La2 Mn1 Ra1 S5 in I4/mcm was studied in r²SCAN, where its average manganese spin moment with its induced spin polarisation included equals 4.96 μ_B. Within r2SCAN+U, Co1 Li8 O6 in P63cm is found to have an average cobalt spin moment with its induced spin polarisation included of 5 μ_B. Within r²SCAN, LaMnNiGe2 in I-4m2 is found to have an average manganese spin moment with its induced spin polarisation included of 4.09 μ_B. Na2 O7 Ru2 in C2/m was studied in r²SCAN, where its average ruthenium spin moment with its induced spin polarisation included equals 1.3 μ_B. Sn2 Ta5 V1 in P-4m2 was studied in r²SCAN, where its average vanadium spin moment with its induced spin polarisation included equals 1.66 μ_B. Within r²SCAN, B2 Cr1 Mo2 in P4/mbm is found to have an average chromium spin moment with its induced spin polarisation included of 1.07 μ_B. Ga1 Sn1 Ti6 in Pm-3 was studied in r²SCAN, where its average titanium spin moment with its induced spin polarisation included equals 0.44 μ_B. Within r²SCAN, NbNi4Rh in F-43m is found to have an average nickel spin moment with its induced spin polarisation included of 0.35 μ_B and an average rhodium spin moment with its induced spin polarisation included of 0.37 μ_B. Within r²SCAN, Al1 La2 Mg1 O6 in R-3 is found to have an average oxygen spin moment with its induced spin polarisation included of 0.17 μ_B. Within r2SCAN+U, Co1 F4 Mg1 in I41md is found to have an average cobalt spin moment with its induced spin polarisation included of 3 μ_B. O4 Ru1 Sb1 in P21/c was studied in r²SCAN, where its average ruthenium spin moment with its induced spin polarisation included equals 1 μ_B. Within r2SCAN+U, Ag1 Eu1 Lu1 Te3 in Cmcm is found to have an average europium spin moment with its induced spin polarisation included of 6.97 μ_B.